Computed values

Co2SbAsS2 (P21) was studied in DFT-PBEsol, where its directional harmonic mean hole mass ⟨1/m$_{h}$*⟩⁻¹ equals 0.481 m_e and its energy relative to the composition-weighted average of CoSbS and CoAsS in their P213 forms equals 26.28 meV atom⁻¹.
Nb4AsP3 (C2) was studied in SevenNet-l3i5 (machine-learned potential), where its shear modulus (VRH average) equals 96.67 GPa, its Hill-averaged Young's modulus equals 247.5 GPa, its maximum zone-centre vibrational frequency of the computational cell equals 366.4 cm⁻¹ and its energy relative to the composition-weighted average of NbP and NbAs in their I41md forms equals -1.451 meV atom⁻¹.